Compound & Symmetry & Case & Functional & Result \\
\hline
Ga$_2$Al$_4$P$_5$As & Cm & - & PET-MAD-S 1.6 (machine-learned potential) & ΔH$_f$ -0.6 eV/atom \\
ZnGeO3 & Cmcm & - & GGA-PBEsol & ΔH$_f$ -1.5 eV/atom \\
CO$_2$ & Pbcn & at a pressure of 4.5 GPa & r2SCAN0 & calculated minimum direct energy gap 9.719 eV \\
W2Co3Ni3 & R32 & +2.25% biaxial strain in the (0001) plane & r2SCAN meta-GGA & lattice parameter along the a axis 6.851 Å; c 7.033 Å; density 12.56 g/cm^3; average nearest-neighbour interatomic distance 2.379 Å; d$_{min}$(Co–first shell) 2.326 Å; longest center-to-vertex distance in the Co coordination polyhedron 2.569 Å \\
K$_2$AgAuTe$_2$ & P$\bar{6}$m2 & - & MACE-MPA-0 (machine-learned potential) & bulk elastic modulus 23 GPa \\
MnCoCdSi & P4mm & under biaxial strain of +3.6% in the (100) plane, other dimensions fixed & PET-OMat-S (machine-learned potential) & energy difference ΔE with respect to the unstrained lattice 26.78 meV atom⁻¹; mean in-plane normal stress in the tension-positive convention 7.854 GPa \\
B$_5$PAs$_3$Sb & R3m & - & GGA-PBEsol & softest optical mode frequency at q = 0 (negative if unstable) 81.84 cm⁻¹ \\
rhombohedral As$_{2}$Cu$_{3}$K$_{2}$Rb & #166 & - & GGA-PBEsol & softest optical mode frequency at q = 0 (negative if unstable) 59.17 cm⁻¹ \\
BeTe & F-43m & +2.4% uniaxial strain along [110], other dimensions held & GLLB-SC & orientationally averaged effective hole mass (harmonic average) 0.307 m_0 \\
Lu$_2$AsO$_2$ & I4/mmm & - & r2SCAN meta-GGA & density 8.917 g/cm^3; average nearest-neighbour interatomic distance 2.385 Å; lattice parameter along the a axis 3.691 Å; c 12.49 Å; mean bond length between the As site and its 20 nearest neighbours 3.505 Å \\
Rb$_2$LiCrH$_6$ & P$\bar{3}$m1 & - & WC & ΔH$_f$ -0.2 eV/atom \\
Pd4In3Sn3 & P3m1 & - & GGA-PBEsol & ΔH$_f$ -0.4 eV/atom \\
Pd$_3$Al & Pm$\bar{3}$m & - & RPA@r2SCAN & ΔH$_f$ -0.6 eV/atom \\
HfZr2PdNi3P4 & Pm & - & SevenNet-l3i5 (machine-learned potential) & cell volume per atom 15 Å³/atom \\
MgAlInHfO$_6$ & R3 & - & r2SCAN meta-GGA & cell volume per atom 11 Å³/atom \\
MgZrF6 & P4/mmm & +0.8% biaxial strain in the (001) plane & HSE06 hybrid DFT & calculated VBM–CBM gap 1.8 eV \\